reaction MoHCp2* → MoCp2* + H* on Si-terminated hexagonal MoSi2(10-11) by r²SCAN+rVV10//rev-vdW-DF2 (remark: the same calculation in rev-vdW-DF2 missed its lab check; the surface itself rearranges) => intrinsic activation energy of the surface step, from the adsorbed reactant 0.34 eV
the reaction Al(CH3CH(CH2)CH3)(acac)* → Al(CH3CH(CH2)CH3)* + acac* on Al-terminated Ni2Al3(10-11), acac: acetylacetonate by rev-vdW-DF2 (remark: this method puts whole depositions too far uphill) => reaction energy relative to isolated adsorbed species, without coadsorbate interactions 0.22 eV
the aqueous cleavage of the Si-Ge bond of SiH-Ge at a corner of a ten-atom cage cut from silicon and capped with H, as on a (111) face, with Si elsewhere (a cluster model of SiGe) by F⁻, 3 further explicit waters, etchant at 1 mol/L, associative path by LC-ωPBE-D3(BJ)/SMD//B3LYP-D4 (remark: this method missed its lab check) => free energy of the product complex with respect to the isolated reactants at 25 °C 27.3 kJ mol⁻¹
interstitially incorporated Li in amorphous Ta39Al14N47, largest interstitial voids as initial sites, relaxed, arithmetic mean over sites by r2SCAN (remark: this method missed its lab check; a learned potential made the glass; other atoms move most in some hops; single hops understate the barrier to diffusion) => minimum migration energy for one hop 1.31 eV, insertion energy at the transition state of the easiest hop, with respect to bulk Li 1.01 eV
IrCl3* on Si-terminated IrSi(011) (b < a < c) at a preadsorbed Ir coverage of 19.1 nm⁻², supercell area of 1.57 nm² by r²SCAN+rVV10//rev-vdW-DF2 (remark: the same calculation in rev-vdW-DF2 missed its lab check on clean surfaces; the surface itself rearranges; an adsorbed state may be short-lived; it may split as it lands) => ΔE_ads (negative for stable adsorption) -6.39 eV
Al2 Pt1 in Fm-3m, CaF2 prototype, tensile axis ∥ [210], all other σij = 0 by RPBE (remark: the same calculation in r2SCAN missed its lab check; in r2SCAN an instability sets in before the peak) => ideal tensile strength (ITS, first local maximum in true stress) 22.7 GPa
gas-phase abstraction by H from Zr(N(CH3)2)4, giving Zr(CH3NCH2)(N(CH3)2)3 + H2 by r²SCAN-D4//ωB97X-D3(BJ) (remark: the same calculation in ωB97M-V missed its lab check on transition metals' reaction enthalpies) => reaction enthalpy ΔHr (298 K) -77.2 kJ mol⁻¹
cubic (zinc blende) Al0.67Sc0.33N with 8.33% cation substitution by Si and 8.33% anion substitution by C, relaxed lattice parameters and positions (zero stress), one Al28Sc16Si4C4N44 SQS, no configurational averaging by PBEsol (remark: the same calculation in HSE06 missed its lab check) => computed Eg (counting any defect levels) 1.7 eV
a-InGaZnO (In:Ga:Zn = 2:3:1), O atom (bonded to 2 In and 2 Ga; 2.85 Å from the defect) at an O vacancy (charge 0; the missing O was bonded to 1 In and 2 Ga; nearest metals Ga at 1.6 Å, Ga at 1.6 Å, In at 2.3 Å, Ga at 3.5 Å and Ga at 3.8 Å) by r2SCAN (remark: such values missed their lab check; a learned potential made the glass) => ¹⁷O quadrupolar coupling constant C_Q -3.81 MHz, asymmetry parameter η of the electric field gradient tensor 0.84
Hf1 O2 in Pca2_1, Y substitutional on Hf next to a Zr substitutional on Hf, spin-1/2 center with charge 0 and roughly C1 symmetry by DD-PBE0 on HSE06 geometries (remark: the electron may be partly the host's own) => total spin population on the Hf atoms -0.04 electrons, total spin population on the O atoms 1.04 electrons, total spin population on the Y atoms 0.00 electrons, total spin population on the Zr atoms 0.00 electrons
wurtzite GaN in P6_3mc, Ru substitutional on Ga, charge +2, spin 1/2, about Cs symmetry, nucleus: Ga with 4 N at 1.92 to 2.07 Å, 3.19 Å from the atom with the most spin by r²SCAN on HSE06 geometries (remark: the isotropic part lacks core polarization; in a test radical the isotropic part was over 25% off the all-electron value) => isotropic hyperfine parameter a(⁶⁹Ga) 46.4 MHz, dipolar hyperfine coupling T(⁶⁹Ga) (A∥ = A_iso + 2T) 7.95 MHz
clean Cu2O(111) surface, Al atom (in CH3AlCl; bonded to C and Cl, and to 2 O of the surface) of reacted AlMe2Cl (split into CH3AlCl (on Cu and O) and CH3O (with O from the slab, with no bond to the surface)), coverage 0.81 × 10¹⁴ cm⁻² by r²SCAN on r²SCAN+rVV10 geometries (remark: another termination may be more stable; the surface is metastable, as it has a lower form; other products may be lower) => initial-state Bader charge of Al (no core hole) 2.38 e, Bader charge on Al in the core-hole state, including the charge of the hole 2.60 e, gain in QTAIM electron population of the adsorbate due to the core hole (exaggerates the charge transfer) 0.31
wurtzite-type ZnS with magnesium substituted on 25% of the cation sites, fully relaxed, single Zn36Mg12S48 SQS, single domain by LDA (remark: not checked against measurements) => piezoelectric charge coefficient (d33) 4.2 pm/V, piezoelectric charge coefficient (d31) -2.3 pm/V, piezoelectric charge coefficient (d15) -5.9 pm/V, piezoelectric strain coefficient d33,f of a laterally clamped film, along c 2.47 pm/V
a-InGaZnO (In:Ga:Zn = 5:1:3), In atom (bonded to 5 O; to 6 O without the defect; 2.39 Å from the defect) at an O vacancy (charge +2; the missing O was bonded to 1 In, 1 Ga and 1 Zn; nearest metals Ga at 1.8 Å, Zn at 2.1 Å, In at 2.4 Å, Zn at 3.3 Å and In at 3.4 Å) by r2SCAN (remark: such values missed their lab check, which had only other elements; a learned potential made the glass) => ¹¹⁵In C_Q 134 MHz, asymmetry parameter η of the electric field gradient tensor 0.31
the reaction I2* → 2 I* on W(110) by harmonic transition-state theory on rev-vdW-DF2 (remark: this method missed its lab check on barriers; no saddle, as the path falls straight to the products; a reactant or product has no intact minimum) => log10 of the reverse reaction rate per site in s⁻¹ at unit coverages and 300 °C -11.3
the reaction SiH4* → SiH3* + H* on Si-terminated Mo3Si(110) precovered with 3.7 N(CH3)2 per nm², 1.35 nm² cell by harmonic transition-state theory on r²SCAN+rVV10//rev-vdW-DF2 (remark: the same calculation in rev-vdW-DF2 missed its lab check on clean surfaces' barriers; the layer rearranges into a higher form than its reference, and a lower one may exist; the search may have missed a lower arrangement of the layer) => lg(k_fwd/s⁻¹) at 200 °C 9.0, lg(k_fwd/s⁻¹) at 300 °C 9.8, lg(k_fwd/s⁻¹) at 400 °C 10.3, log10 of the reverse reaction rate per site in s⁻¹ at unit coverages and 300 °C 12.1, log10(reaction probability per collision from the gas) at 300 °C, site blocking by the layer ignored 0.0
zircon-type HfSiO4, F substitutional on O next to a Si-on-Hf antisite defect, charge +2, spin 1/2, about C1 symmetry, nucleus: Hf with 8 O at 2.05 to 2.56 Å, 2.15 Å from the atom with the most spin by HSE06 (remark: the isotropic part lacks core polarization) => ¹⁷⁷Hf HFC principal value Aii (lowest in magnitude) -14.9 MHz, hafnium-177 hyperfine interaction tensor eigenvalue with the middle absolute value -16.0 MHz, hafnium-177 hyperfine interaction tensor eigenvalue farthest from zero -16.7 MHz
sixfold-coordinated site on the α-AlF3 (01-12) surface, reaction Al* + 3 F* + 2 PEt3(g) → Al vacancy + AlF3(PEt3)2(g) at a top Al atom (originally bonded to 6 F), 1.92 nm² supercell by RPBE//r²SCAN+rVV10 (remark: not checked against measurements) => total reaction energy per atom removed 1.77 eV
w-AlN, Os substitutional on Al, charge -1, spin 1, about C3v symmetry, nucleus: Al with 4 N at 1.88 to 1.90 Å, 5.42 Å from the atom with the most spin, mean of 3 alike by HSE06 (remark: the isotropic part lacks core polarization) => ²⁷Al isotropic hyperfine coupling constant 1.87 MHz, b(²⁷Al) = (A∥ − A_iso)/2 0.19 MHz
Al(111) clean surface, reaction W(CO)5* → W(CO)4* + CO* (further dissociation; following W(CO)6 → W(CO)5* + CO*; the grafted W is bonded to three Al of the surface), 1.10 nm² supercell by transition-state theory on r²SCAN+rVV10 (remark: not checked against measurements) => log10 of the rate constant in s⁻¹ at 100 °C 5.7, log10 of the rate constant in s⁻¹ at 200 °C 7.3, log10 of the rate constant in s⁻¹ at 300 °C 8.3, log10 of the rate constant in s⁻¹ at 400 °C 9.0
Al3Zr in I4/mmm, free-standing 0.47 nm diameter [100] nanowire, D023 structure, 4 atoms per repeat, as Al3Zr by RPBE on rescaled r²SCAN geometries (remark: functionals differ widely on its moments) => N(EF) 0.925 states/(eV atom)
zinc-blende GaAs, W at an interstitial site, charge +2, spin 1, about C3v symmetry, nucleus: W with 4 Ga at 2.56 to 2.69 Å and 6 As at 2.78 to 2.85 Å, part of the defect and with the most spin by PBEsol on HSE06 geometries (remark: transition-metal guests' couplings missed their lab check; the orbital term is left out, and may be large; the isotropic part lacks core polarization) => dipolar hyperfine constant T(¹⁸³W) (A∥ = A_iso + 2T) -9.30 MHz
clean Ru(0001) surface, C atom (bonded to H and 2 C, and to 3 Ru of the surface) of intact adsorbed HfCp2Me2, coverage 0.99 × 10¹⁴ cm⁻² by RPBE ΔSCF on r²SCAN+rVV10 geometries (remark: not checked against measurements; partly dissociated, with a bond stretched by over 18%) => core-level C 1s binding-energy shift (relative to C bonded to H, 2 C and Hf in gaseous HfCp2Me2, after adding the adsorbate-free surface's work function) -0.30 eV
F-43m GaAs host with calcium incorporated at 3.12% of the gallium lattice positions (6.9×10²⁰ cm⁻³), periodic dopants in charge state q = 0, undoped lattice parameters from r2SCAN, w/o SOC by LAK on r²SCAN geometries (remark: not checked against measurements) => hole Fermi energy measured down from the top of the valence band 0.156 eV, height of the conduction-band minimum (CBM) above the Fermi energy 1.534 eV